{"formula": "O vacancy defect near the interface of an amorphous SiO2 film with a β-Ga2O3(-201) substrate", "case": "1.0 Å inside β-phase Ga2O3 from interface #1", "xc": "DFT-HSE06", "remark": "one site in one model; a metastable level; this method missed its lab check", "(+1/0) trap energy level above the β-Ga2O3 valence band (ET − EV) [eV]": 2.27}
{"formula": "C on O's site near the interface of amorphous Al2O3 on β-Ga2O3(-201)", "case": "0.8 Å inside β-phase Ga2O3 from interface #1", "xc": "HISS", "remark": "one site in one model; the defect moves or rebonds away from this site; includes a wider rearrangement of the stack; the same calculation in HSE06 missed its lab check", "(+6/+4) trap energy level above the β-Ga2O3 valence band (ET − EV) [eV]": 3.20}